Simulation summary

With optB88-vdW//rev-vdW-DF2, we obtain for the decomposition of Al(CH₃)₂Cl* to Al(CH₃)Cl* + CH₃* on the (110) face of RhAl terminated by both aluminum and rhodium and carrying 15.8 Al adatoms per square nanometer (1.01 nm² cell) (remark: the same calculation in rev-vdW-DF2 missed its lab check on clean surfaces' barriers; the surface itself rearranges) a reaction barrier measured from the adsorbed reactant of 0.02 eV, an ETS − E(gas-phase reactant) of -1.39 eV and a change in transition-state energy from the clean surface, with both energies relative to the gas of 0.17 eV. Calculations on the surface step Al(CH₃CH(CH₂)CH₃)(EtCp)* → Al(EtCp)* + CH₃CH(CH₂)CH₃* on the Al/Ru-terminated RuAl(110) surface with harmonic transition-state theory on r2SCAN+rVV10//rev-vdW-DF2 (remark: the same calculation in rev-vdW-DF2 missed its lab check on barriers; an adsorbate's ring lies on the surface, and has nearly left its metal; the slab's lower magnetic state isn't used) yield a log10 of the forward rate constant in s⁻¹ at 200 °C of 5.8, a log10 of the forward rate constant in s⁻¹ at 300 °C of 6.9 and a log10 of the forward rate constant in s⁻¹ at 400 °C of 7.7.